Calculated properties

formula, symmetry, system, method, remark, As–Sc nearest-neighbour bond length for charge -3 [Å]
cubic Sc2O3, "Ia-3, No. 206", As in an interstitial position (As_i), DFT (r2SCAN), the guest may have taken a host atom's site, 2.35